DFT results

Th2Rh3IrSi4 in P-4m2 | r²SCAN | volume: 17 Å³ per atom
monoclinic BaNiPuO6 in P2_1/c | r2SCAN+U | volume: 15 Å³ per atom
FrPd2S3 in R-3m | r2SCAN+rVV10 | volume: 25 Å³ per atom
trigonal CoAlOsO6 in P-31c | r2SCAN+U | volume: 10 Å³ per atom
Ca2Ni3AlAs4 in P-4m2 | r²SCAN | volume: 17 Å³ per atom
orthorhombic Sc2ZnS in Cmcm | r²SCAN | volume: 18 Å³ per atom
monoclinic NaCr(CO3)(SO4) in P2_1 | r2SCAN+U | volume: 13 Å³ per atom
Ba6As2NSe in P21/c | r2SCAN+rVV10 | volume: 35 Å³ per atom
monoclinic TlLaBr4 in C2/c | r2SCAN+rVV10 | volume: 40 Å³ per atom
tetragonal Y4AuZn3 in P4/mmm | r²SCAN | volume: 23 Å³ per atom
trigonal La3Ga2CrO9 in P-3m1 | r2SCAN+U | volume: 12 Å³ per atom
monoclinic Ac2AgSbO6 in C2/m | r²SCAN | volume: 15 Å³ per atom